Computed values

Formula; Space group; Theory; Remark; E_mix (ref. CsF and CsCl, both Fm-3m) [meV/atom]
Cs4Cl3F; Pm-3m; DFT-PBEsol; doubtful: the cell and its end members may not have kept one structure; 57.24